Computed values

Calculations on Ca-doped polar orthorhombic ZrO2 (Pca2₁) with Ca on 3.12% of cation sites and charge-compensating vacancies on 1.56% of O sites ((001) film, ε_xx = ε_yy = -1%, single SQS cell (Zr31CaO63)) with r2SCAN+rVV10 yield an ECN of Ca of 5.9, an average bond length l_av of Ca of 2.289 Å, an ECN of Zr of 6.7, an average bond length l_av of Zr of 2.136 Å, an ECN of O of 3.4 and an average bond length l_av of O of 2.137 Å.

Calculations on Zn-doped polar orthorhombic ZrO2 (Pca2₁) with Zn on 6.25% of cation sites and charge-compensating vacancies on 3.12% of O sites (0 GPa, one Zr30Zn2O62 quasirandom supercell, spatially uniform +P to −P switching, cross-plane oxygen motion through Pbcm) with HSE06 on r2SCAN+rVV10 geometries (remark: not checked against measurements; includes an atom's hop to another site) yield a polarisation switching barrier of 159.0 meV per formula unit.

With HSE06, we obtain for Ir3Y5 in P6_3/mcm, #193 (structure optimized with r2SCAN) (remark: the structure isn't fully relaxed) a ballistic-limit conductance per cross-sectional area, current crossing the (0001) plane of 0.258 ×10¹⁵ S/m², a ballistic-limit conductance per cross-sectional area, current crossing the (10-10) plane of 0.221 ×10¹⁵ S/m², a ballistic-limit conductance per cross-sectional area, current crossing the (11-20) plane of 0.221 ×10¹⁵ S/m² and a ballistic-limit conductance per cross-sectional area, current crossing the (10-11) plane of 0.247 ×10¹⁵ S/m².

With r2SCAN-D4//ωB97X-D3(BJ), we obtain for gas-phase OH⁺ formation via e⁻ + Pb(OH)2 → Pb(OH) + OH⁺ + 2e⁻ (remark: not checked against measurements) a reaction threshold energy from thermochemistry at 0 K of 16.36 eV.